Computed values

Crystal, Space group, Case, Method, Remark, min. optical phonon freq. at Γ (imag. as negative) [cm⁻¹]
Bi1 Li1 O2, "I4_1/amd, No. 141", -, SevenNet-0+D3(BJ) (machine-learned potential), -, -142.8
ordered Ga0.5Al0.5As0.5Sb0.5, "R3m, No. 160", -, LDA, -, 53.54
Nb1 O8 V3, "Cmmm, No. 65", -, MACE-MPA-0 (machine-learned potential), -, 55.44
ordered Sn0.5Si0.5O2, "I4_1md, No. 109", -, GGA-PBEsol, doubtful, 107.6
CdZnSSe, Pmm2, +1.6% uniaxial strain along [001], Stillinger-Weber (force field), -, 125.9
BaCd4La, F-43m, -, PET-MAD-S 1.6 (machine-learned potential), -, 72.11
Mg1 N2 Sn1, "P3m1, No. 156", 16 GPa, GGA-PBEsol, -, 114.4
ordered Sr0.5Ca0.5CuSe2, "P4/mmm, No. 123", -, SevenNet-l3i5 (machine-learned potential), -, 46.51
Bi3 O7 P1, "P-1, No. 2", -, SevenNet-0+D3(BJ) (machine-learned potential), -, -264.3
wurtzite AlAs, P63mc, "+3% biaxial strain in the (0001) plane, other dimensions held", PBE+D3(BJ), -, 71.04
Ge2 Sc2 Te5, "Cm, No. 8", -, MACE-MPA-0 (machine-learned potential), -, 22.08
fluorite-type NiSi2, -, under biaxial strain of -1.2% in the (001) plane, GFN1-xTB (tight binding), -, 152.4
C1 O1 Zr2, "P4/mmm, No. 123", -, GGA-PBEsol, -, 187.7
Ge3 Si2 Sn1, "Imm2, No. 44", under biaxial strain of -2.4% in the (001) plane, GFN1-xTB (tight binding), -, 46.42
Al2 Si2 Y1, "P-3m1, No. 164", -, optB88-vdW, -, 146.2
Au3 Cu3 Sn2, "Amm2, No. 38", -, PET-OMat-S (machine-learned potential), -, 20.36
C1 Ge1 W2, "P6_3/mmc, No. 194", -, GGA-PBEsol, -, 54.89
Ga1 In1 O3, "R3c, No. 161", "+1.6% [11-20] uniaxial strain, lateral dimensions fixed", SevenNet-l3i5 (machine-learned potential), -, 125.0
NbCo2Al, P4/mmm, -, r²SCAN, -, 169.1
alpha-cristobalite SiO2, P41212, at 1.5 GPa, PET-OMat-S (machine-learned potential), -, 39.93
O2 Sn1, "P4_2/nmc, No. 137", cell parameters taken from ZrO2, GGA-PBE, -, 65.96
N1 Sr2, "R-3m, No. 166", -, WC, -, 107.5
AgInAsCl, P3m1, +1% biaxial strain in the (0001) plane, LDA, -, 26.42
Al1 Cu1 O6 Ti2, "R3, No. 146", -1% axial strain in the [1-100] direction, rigid-ion Morse (force field), -, 106.5
VMn2Hf, Fm-3m, -, MACE-MPA-0 (machine-learned potential), -, 208.7
Pb2BiTaO6, P4/mmm, -, MACE-MPA-0 (machine-learned potential), -, -248.5
ordered In0.5Al0.5P0.5Sb0.5, "Pmm2, No. 25", +1.2% axial strain in the [001] direction, PBEsol+D3(BJ), -, 59.29
Al3 In1 N6 Sc2, "Cm, No. 8", -, PET-OMat-S (machine-learned potential), -, 100.9
Ba1 Ca2 Pb1 S1, "P4/mmm, No. 123", -, WC, -, -53.03
2H-Ge, -, under biaxial strain of +3.6% in the (10-10) plane, PET-OMat-S (machine-learned potential), -, 57.62
S2 V1, -, "atomically thin sheet, uniaxial ΔL/L0 = +0.75% along the in-plane direction orthogonal to a shortest lattice vector", revPBE, -, 192.1
ordered Sn0.5Ge0.5Se, "R-3m, No. 166", -, GGA-PBE, -, -65.47